We ran r2SCAN+U+rVV10 on W₂Cl₇ (space group P4₂/mmc) and found that its average volume per atom is 27.2 Å3/atom.
We ran r2SCAN on Pd₂Y (space group Imma) and found that its average volume per atom is 19.8 Å3/atom.
When Tl₃SI (space group P4/nmm) is calculated with HSE06, the computed band gap E_g is 1.29 eV.
We ran r2SCAN+U on TcCrLiO₄ (space group Pc) and found that its computed band gap E_g is 1.67 eV.
When BiCs₂Cl₆ (space group I4/mmm) is calculated with r2SCAN+rVV10, the E_f is -1.69 eV per atom.
When BBO (BaB₂O₄) (space group Aea2) is calculated with r2SCAN, the net magnetization is 0.00 μB per atom.
When AlPt₅Sb (space group P4/mmm) is calculated with r2SCAN, the average volume per atom is 16.4 Å3/atom.
We ran r2SCAN on VTa₄GeC₄ (space group P3m1) and found that its E_f is -0.61 eV per atom.